Calculated properties

Within r²SCAN, orthorhombic Ti4VAl [No. 38] (remark: doubtful: the cell and its end members may not have kept one structure) is found to have an enthalpy of mixing ΔH_mix from the Cmmm end members V5Al and Ti5Al of 40.39 meV per atom.